Crystal, Space group, Case, Functional, Average nearest-neighbor distance [angstrom], Vertical distance between the film's topmost and bottommost nuclei [angstrom], Shortest interatomic distance [angstrom]
Ta3Ge5Si, C2, "(001) surface, 6.7 Å slab", GGA-PBEsol, 2.648, 4.787, 2.538